First-principles data

optB88-vdW run on Hf4CuSi (space group P4/mcc, no. 124) finished: density of electronic states g(E) within roughly 0.4 eV on either side of the Fermi level = 0.965 states/eV per atom
DFT (PBEsol) run on (001) Mg5In6Ga surface (space group Immm, no. 71), d_slab = 20.2 Å finished: WF = 3.95 eV
DFT (PBEsol) run on (100) Rh2AgGa2 surface (space group P4/mbm, no. 127), d_slab = 14.2 Å finished: density of electronic states g(E) within roughly 0.2 eV on either side of the Fermi level = 0.428 states/eV per atom
DFT (PBEsol) run on Sc2PdCu2 (space group P4/mbm, no. 127) finished: density of electronic states g(E) within roughly 0.2 eV on either side of the Fermi level = 0.815 states/eV per atom
DFT (PBEsol) run on TiTa2Mo6 (space group P-31m) finished: cell volume per atom = 15.8 Å^3/atom
DFT (PBEsol) run on Mg5YAg6 (space group P2/m), (001) surface, 7.1 Å film finished: WF = 3.97 eV
DFT (PBEsol) run on KScSeTe (space group R3m), (11-20) surface, 4.1 Å film finished: surface energy σ = 0.32 J m⁻²
rev-vdW-DF2 run on GeAs2Te4 (space group R-3m), V substituting for Te (3-fold site), 1 in 16 (remark: doubtful: the moment doesn't fit the electron count, so bands are partly filled on this k-mesh) finished: net spin magnetisation per cell = 1.812 μ_B, maximum site-projected spin moment = 1.810 μ_B